Computed values

compound & space group & case & functional & remark & result \\
\hline
low-cristobalite SiO$_2$(101) (single-silanol coverage: 4.9 nm⁻²) & - & band of the O-H stretch of OH bonded to Hf and Si (one mode per cell) at the reacting site after the step Hf-O-H* + Ti(OMe)4 → Hf-O-Ti(OMe)3* + MeOH (earlier: HfCl4 binds at O-H and loses Cl as HCl, then H2O replaces the grafted group's Cl with OH, releasing HCl (three times)), 1.6 nm² surface cell & rev-vdW-DF2 & such values missed their lab check in r2SCAN+rVV10; the product may have lower forms & harmonic vibrational wavenumber ν̃ 3581 cm⁻¹ \\
Si (elemental silicon) & - & defect pair of a single vacancy and a substitutional Al dopant, most stable geometry for each charge state & HSE & - & lowest principal elastic dipole moment at charge 0 (positive sign: defect expands the lattice) -18.5 eV; intermediate eigenvalue of the elastic dipole tensor in charge state 0 (positive for lattice expansion) -9.2 eV; P$_1$ in the 0 charge state (elastic dipole principal values ordered P$_1$ ≥ P$_2$ ≥ P$_3$, positive for dilatation of the crystal) -3.3 eV \\
bare Ir(111) & - & Si atom (in a molecule with no bond to the surface; bonded to 3 H and N) of intact adsorbed SiH3(NiPr2), coverage 0.98 per nm² & r²SCAN ΔSCF on r²SCAN+rVV10 geometries & not checked against measurements; at best metastable, as a reacted form is lower; the hole is probably overscreened in this small cell & ΔBE(Si 2p3/2) vs. Si bonded to 3 H and N in SiH$_3$(NiPr$_2$)(g) (adsorbate-free surface work function added) -0.31 eV; final-state (screening) part of the Si 2p3/2 shift (relative to Si bonded to 3 H and N in gaseous SiH3(NiPr2), after adding the adsorbate-free surface's work function) -1.03 eV \\
substitutional Sb on the Zr site in amorphous Zr$_{41}$Si$_{11}$N$_{48}$ & - & sample mean, one value per site & RPBE on r²SCAN geometries & not checked against measurements; a learned potential made the glass; some hops don't start from their lowest state; other atoms move most in some hops; sites were chosen for an easy hop of the host's atom & activation barrier for a jump into an adjacent vacant Zr site 0.60 eV \\
hydroxylated α-Al$_2$O$_3$(0001) (15.3 bridging OH/nm²) & - & adsorbed product of the step Fe(CO)5 → Fe(CO)4* + CO, coverage 0.73 × 10¹⁴ cm⁻² & r²SCAN on r²SCAN+rVV10 geometries & the product may have lower forms & vacuum level (VL) shift due to the adsorbate, referenced to the adsorbate-free surface 1.05 eV \\
O-terminated TiN(111) (1 ML of O on the sites of the next N layer, with H on one third of the O atoms) & - & surface O atom (bonded to 3 Ti, and to C of the adsorbate; 0.1 Å above the adsorbate-free surface's top heavy atom) beside reacted CF2 (turned into CHF2 (with H from the slab, on O)), coverage 1.08 × 10¹⁴ cm⁻² & PBEsol ΔSCF on r²SCAN+rVV10 geometries & its lab check passed, but had no case like this; an idealized termination; other products may be lower & binding energy of the O 1s photoemission line (zero at the Fermi level, calibrated using one measured line) 533.16 eV \\
Ni(Me-amd) adsorbed on Ni/Si-terminated NiSi(010) (axes b < a < c) & - & Me-amd: N,N'-dimethylacetamidinate & rev-vdW-DF2 & this method missed its lab check & formation energy referenced to solid Ni and gas-phase CH$_4$, NH$_3$ and H$_2$ 2.00 eV \\
gaseous GeMe3(dmae) & - & name: (2-dimethylaminoethoxy)trimethylgermane & binary-encounter-Bethe (BEB) theory on G0W0 levels//ωB97X-D3(BJ) & not checked against measurements & electron-impact ionization rate constant (Maxwellian EEDF, T$_e$ = 2 eV) 7.2e-16 m³/s; electron-impact ionization rate constant (Maxwellian EEDF, T$_e$ = 3 eV) 5.7e-15 m³/s; electron-impact ionization rate constant (Maxwellian EEDF, T$_e$ = 5 eV) 3.8e-14 m³/s; electron-impact ionization rate constant (Maxwellian EEDF, T$_e$ = 10 eV) 2e-13 m³/s \\
H-Ge(100) surface (2×1, 1 H on each dimer atom) & - & etch step (*Ge)2(*GeH)Ge• + CHF3(g) → (*Ge)2(*GeH)GeF + CHF2(g) (the dangling bond taking F from CHF3), cell area 1.28 nm² & RPBE//r²SCAN+rVV10 & r2SCAN+rVV10 missed its lab check on barriers; semilocal DFT tends to lower or remove radicals' barriers & E(TS) − E(adsorbed reactants) 1.15 eV; E$_{TS}$ (relative to separated reactants) 1.30 eV; backward activation energy E$_a$,b (adsorbed products as reference) 0.53 eV; maximum energy increase from any state to any later state along the reaction path, counting desorption 1.30 eV \\
O vacancy with Mg in place of Hf beside it near the interface of amorphous HfO2 on amorphous In2O3 & - & d$_{int}$ = 0.6 Å (in a-In$_2$O$_3$, from interface #1) & r²SCAN & one site in one model; one charge is only metastable; a nearby site is lower; a lower state of another sort isn't counted; the same calculation in HSE06 missed its lab check & thermodynamic transition level ε(0/-1) relative to the valence band maximum of amorphous In$_2$O$_3$ 2.40 eV \\
ordered Ga$_{0.5}$Al$_{0.5}$Sb & P-4m2, No. 115 & Ti incorporated on the Ga sublattice, ordered alloy, elemental reference states for all atomic chemical potentials & r²SCAN+rVV10 with HSE06 band edges & not checked against measurements & defect formation enthalpy with the Fermi energy at midgap 0.89 eV; thermodynamically stable charge state at E$_F$ = E$_{VBM}$ + E$_g$/2 0.00 e \\
amorphous multicomponent oxide with In, Ga and Zn cations in a mole ratio of 1:3:6 & - & Ga atom (bonded to 5 O; 3.70 Å from the defect) at an O vacancy (charge 0; the missing O was bonded to 3 In and 1 Zn; nearest metals In at 2.0 Å, Zn at 2.4 Å, In at 2.5 Å, In at 2.5 Å and In at 3.0 Å) & HSE06 on r²SCAN geometries & such values missed their lab check; a learned potential made the glass; it may ionize in a larger cell & C_Q(⁷¹Ga) -26.4 MHz \\